Computed values

When Mn6O7F5 in P1 is calculated with r2SCAN+U shifted to the HSE06 gap, the energy at which direct absorption first reaches 1 per micrometre is 3.00 eV, the calculated absorption onset energy minus bandgap is 0.02 eV, the energy at which direct absorption first reaches 10 per micrometre is 3.19 eV, the direct contribution to the absorption coefficient at 589 nm is 0.00 per μm and the ideal solar cell efficiency for a 0.5 μm thick absorber with direct absorption only is 4.4 %.